Simulation summary

PBEsol predicts that Mo replacing W (Mo(W)) (site 1 of 2) in Mg3O6W [R-3] (1 out of 4) has a substitution energy of 1.14 eV.
r2SCAN+SOC gives Sn replacing Ge (Sn(Ge)) (6-fold site) in Ge7Ta10 [P-31m] (1 out of 14) a substitution energy of 2.48 eV.
HSE06 predicts that Cr replacing Mo (Cr(Mo)) (12-fold site) in B2Mo3 [P4/mbm] (1 out of 18) (remark: doubtful: it includes the strain energy of another functional's geometry) has a substitution energy of 0.75 eV.
r2SCAN predicts that In replacing Cd (In(Cd)) (site 1 of 3) in Cd3Mg3Se2Te4 [P3m1] (1 out of 9) has a substitution energy of 1.15 eV.